We ran r²SCAN+rVV10 on Cs4AgSb2Cl12 (space group R-3m) and found that its width of hyperbolic range is 0.00 eV and its mean interband ε2 from 800 to 2500 nm is 2.3.

When SrCuAgAs2 (space group P4/nmm) is calculated with r2SCAN meta-GGA, the width of hyperbolic range is 1.03 eV and the mean interband ε2 from 800 to 2500 nm is 14.

When ScTi2NiCu2Al3 (space group Amm2) is calculated with r2SCAN meta-GGA, the width of hyperbolic range is 0.00 eV and the mean interband ε2 from 800 to 2500 nm is 39.

When LiAcPt2In (space group I-4m2) is calculated with r2SCAN meta-GGA, the width of hyperbolic range is 0.00 eV and the mean interband ε2 from 800 to 2500 nm is 45.

When SrPd2Ga3 (space group Cmcm) is calculated with r2SCAN meta-GGA, the width of hyperbolic range is 0.00 eV and the mean interband ε2 from 800 to 2500 nm is 30.

When Ca2Au3ZnAl4 (space group P-4m2) is calculated with r2SCAN meta-GGA, the width of hyperbolic range is 0.00 eV and the mean interband ε2 from 800 to 2500 nm is 33.

We ran r2SCAN meta-GGA on ZrAg2Au (space group I-4m2) and found that its width of hyperbolic range is 0.00 eV and its mean interband ε2 from 800 to 2500 nm is 36.

When IrPtZnGa (space group Pmmm) is calculated with r2SCAN meta-GGA, the width of hyperbolic range is 0.00 eV and the mean interband ε2 from 800 to 2500 nm is 23.

We ran r2SCAN meta-GGA on Ni8ZnP2 (space group P-1) and found that its width of hyperbolic range is 0.00 eV and its mean interband ε2 from 800 to 2500 nm is 46.

When Ti2Cu2Zn (space group I4/mmm) is calculated with r2SCAN meta-GGA, the width of hyperbolic range is 0.00 eV and the mean interband ε2 from 800 to 2500 nm is 33.

When Mg3Ag3AuZn2 (space group P-62m) is calculated with r2SCAN meta-GGA, the width of hyperbolic range is 0.00 eV and the mean interband ε2 from 800 to 2500 nm is 58.

When Yb (space group P63/mmc) is calculated with r2SCAN meta-GGA, the width of hyperbolic range is 0.00 eV and the mean interband ε2 from 800 to 2500 nm is 34.